[r²SCAN+rVV10] Ge2SnF8 (space group C2/m, No. 12), point defect O_{F} (site 3 of 3), site fraction 1/24: a = 9.309 Å, b-axis lattice constant = 7.067 Å, lattice constant c = 5.011 Å, average distance from the dopant site to its 2 nearest neighbors = 1.860 Å, ΔV/V (per-atom volumes) = -3.861 %
[OFR2] Co4Ag5Cu3 (space group P3m1, No. 156): near-Fermi-level density of states (DOS, window half-width ≈ 0.4 eV) = 0.647 states/eV per atom, spin polarization near the Fermi level = -53.80 %, largest on-site spin moment = 1.829 Bohr magnetons
[DFT-PBEsol] CoNi3Cu2Al6 (space group Amm2), Ga substituting for Al (next to 6 Al, 2 Cu and 6 Ni), 1 in 12: near-Fermi-level density of states (DOS, window half-width ≈ 0.4 eV) = 0.393 states/eV per atom
[DFT-HSE06] CuAgMnSiS4 (space group I-4): magnetization M = 0.62 μ_B/atom